Calculated properties

r2SCAN run on AlIrRuV (F-43m) finished: colour CIELAB (L*) = 80, colour CIELAB (a*) = 0.00, colour CIELAB (b*) = 1, colour CIELAB (C*) = 1
r2SCAN run on L21 Co2SnTi finished: colour CIELAB (L*) = 81, colour CIELAB (a*) = -4, colour CIELAB (b*) = 2, colour CIELAB (C*) = 4
r2SCAN run on AlGeTa (C2/c) finished: colour CIELAB (L*) = 75, colour CIELAB (a*) = -1, colour CIELAB (b*) = 4, colour CIELAB (C*) = 4
r2SCAN run on NiRh2Pt (I-4m2) finished: colour CIELAB (L*) = 91, colour CIELAB (a*) = -1, colour CIELAB (b*) = 4, colour CIELAB (C*) = 5
r2SCAN run on Ni2PtY6 (Immm) finished: colour CIELAB (L*) = 80, colour CIELAB (a*) = -1, colour CIELAB (b*) = 4, colour CIELAB (C*) = 4
r2SCAN run on Ag5MgZn6 (Immm) finished: colour CIELAB (L*) = 88, colour CIELAB (a*) = 2, colour CIELAB (b*) = 0.00, colour CIELAB (C*) = 2
r2SCAN run on Cu3Pd2Ti2 (C2/m) finished: colour CIELAB (L*) = 76, colour CIELAB (a*) = 1, colour CIELAB (b*) = -1, colour CIELAB (C*) = 1
r2SCAN run on La4Ga2Si5 (P2/m) finished: colour CIELAB (L*) = 76, colour CIELAB (a*) = 2, colour CIELAB (b*) = 3, colour CIELAB (C*) = 3
r2SCAN run on SrCu2Ga (R-3m) finished: colour CIELAB (L*) = 81, colour CIELAB (a*) = 8, colour CIELAB (b*) = 8, colour CIELAB (C*) = 12
r2SCAN run on Ag4CaMg6 (P-6m2) finished: colour CIELAB (L*) = 91, colour CIELAB (a*) = 2, colour CIELAB (b*) = 6, colour CIELAB (C*) = 6
r2SCAN run on Ca3Ga4Ir2 (C2/m) finished: colour CIELAB (L*) = 74, colour CIELAB (a*) = 1, colour CIELAB (b*) = 0.00, colour CIELAB (C*) = 1
r2SCAN run on BCSc (P63/mmc) finished: colour CIELAB (L*) = 78, colour CIELAB (a*) = 1, colour CIELAB (b*) = 1, colour CIELAB (C*) = 1
r2SCAN run on AgAu2Cu (P4/mmm) finished: colour CIELAB (L*) = 85, colour CIELAB (a*) = 6, colour CIELAB (b*) = 16, colour CIELAB (C*) = 17
r2SCAN run on IrLa2Si2 (C2/m) finished: colour CIELAB (L*) = 73, colour CIELAB (a*) = 3, colour CIELAB (b*) = 2, colour CIELAB (C*) = 3
r2SCAN run on La2GeSi (Amm2) finished: colour CIELAB (L*) = 72, colour CIELAB (a*) = 1, colour CIELAB (b*) = 2, colour CIELAB (C*) = 2
r2SCAN run on CaRhSn (P4/nmm) finished: colour CIELAB (L*) = 74, colour CIELAB (a*) = 3, colour CIELAB (b*) = 2, colour CIELAB (C*) = 4
r2SCAN run on AsSc2Se (P63/mmc) finished: colour CIELAB (L*) = 62, colour CIELAB (a*) = -1, colour CIELAB (b*) = 0.00, colour CIELAB (C*) = 1
r2SCAN run on IrGe (P63/mmc) finished: colour CIELAB (L*) = 82, colour CIELAB (a*) = -1, colour CIELAB (b*) = 11, colour CIELAB (C*) = 11
r2SCAN run on CaBe2Ge2-type HoIr2Si2 finished: colour CIELAB (L*) = 76, colour CIELAB (a*) = 2, colour CIELAB (b*) = 4, colour CIELAB (C*) = 5
r2SCAN run on Ni5SiSb (P4/mmm) finished: colour CIELAB (L*) = 79, colour CIELAB (a*) = 2, colour CIELAB (b*) = 8, colour CIELAB (C*) = 8
r2SCAN run on CaIr (P63/mmc) finished: colour CIELAB (L*) = 70, colour CIELAB (a*) = -2, colour CIELAB (b*) = -4, colour CIELAB (C*) = 4
r2SCAN run on La2PtRh2Si3 (Amm2) finished: colour CIELAB (L*) = 72, colour CIELAB (a*) = 4, colour CIELAB (b*) = 5, colour CIELAB (C*) = 6
r2SCAN run on BaNiCuAs2 (I-4m2) finished: colour CIELAB (L*) = 61, colour CIELAB (a*) = 9, colour CIELAB (b*) = 3, colour CIELAB (C*) = 9
r2SCAN run on As2Sc4SeTe (P2/m) finished: colour CIELAB (L*) = 62, colour CIELAB (a*) = -1, colour CIELAB (b*) = -3, colour CIELAB (C*) = 3